Computed values

[r²SCAN+rVV10] H-covered Si0.5Ge0.5(100)-(2×1) in which both atoms of every dimer carry one H each, reaction Si-H* + Ru(EtCp)2 → Si-Ru(EtCp)* + EtCpH (Ru(EtCp)2 = bis(ethylcyclopentadienyl)ruthenium), 1.22 nm² surface unit cell (remark: one random arrangement of the alloy): r(Ru–Si) for the bond formed, product structure = 2.23 angstrom